strontium tetrafluoroborate (space group P-3m1, trigonal) / r2SCAN+rVV10 (remark: has imaginary modes) / phonon ω_min (imaginary modes negative): -46 cm-1 / phonon cutoff frequency: 1251 cm-1 / highest LO phonon frequency at Γ: 1248 cm-1
Mo2ScTlO8 (space group P-3m1, trigonal) / r2SCAN meta-GGA (remark: has imaginary modes) / phonon ω_min (imaginary modes negative): -18 cm-1 / phonon cutoff frequency: 986 cm-1
Mn3MgLa4O12 (space group P-1, triclinic) / r2SCAN+U (remark: has imaginary modes) / phonon ω_min (imaginary modes negative): -189 cm-1
molybdenum ditelluride (space group P-6m2, hexagonal) / r2SCAN+rVV10 (remark: has imaginary modes) / phonon ω_min (imaginary modes negative): -14 cm-1 / phonon cutoff frequency: 294 cm-1 / highest LO phonon frequency at Γ: 294 cm-1
FeF6 (space group C2/c, monoclinic) / r2SCAN+U+rVV10 (remark: has imaginary modes) / phonon ω_min (imaginary modes negative): -54 cm-1 / phonon cutoff frequency: 1037 cm-1
SnLaCsI6 (space group P312, trigonal) / r2SCAN+rVV10 (remark: has imaginary modes) / phonon ω_min (imaginary modes negative): -11 cm-1 / phonon cutoff frequency: 159 cm-1 / highest LO phonon frequency at Γ: 159 cm-1
Sr3ZnTa2O9 (space group P-3m1) / r2SCAN meta-GGA (remark: has imaginary modes) / phonon ω_min (imaginary modes negative): -142 cm-1 / phonon cutoff frequency: 885 cm-1
Sc2ZrF11 (space group Ibam) / r2SCAN meta-GGA (remark: has imaginary modes) / phonon ω_min (imaginary modes negative): -31 cm-1 / phonon cutoff frequency: 655 cm-1
TaScSr2O6 (space group C2/m, monoclinic) / r2SCAN meta-GGA (remark: has imaginary modes) / phonon ω_min (imaginary modes negative): -53 cm-1 / phonon cutoff frequency: 840 cm-1
Sr2BaF8 (space group Immm, orthorhombic) / r2SCAN meta-GGA (remark: has imaginary modes) / phonon ω_min (imaginary modes negative): -63 cm-1
Ir4Ge5 (space group P-4c2) / r2SCAN meta-GGA (remark: has imaginary modes) / phonon ω_min (imaginary modes negative): -36 cm-1
Fe2HoB2 (space group I4/mmm, tetragonal) / r2SCAN meta-GGA (remark: has imaginary modes) / phonon ω_min (imaginary modes negative): -51 cm-1 / phonon cutoff frequency: 563 cm-1